| Formula | Theory | Remark | Reaction energy for dissociation at 0 K [eV] |
|---|---|---|---|
| gas-phase cleavage of the parent ion RuI<sub>4</sub>⁺ into the fragment ion RuI<sub>3</sub>⁺ and atomic I | ωB97M-V//ωB97X-D3(BJ) | not checked against measurements; includes a large, rough spin-orbit shift; a ground state's spin is unsure | 1.60 |
| the gas-phase dissociation SiOCl(OH)⁻ → SiOCl⁻ + OH | ωB97M-V//ωB97X-D3(BJ) | not checked against measurements | 3.17 |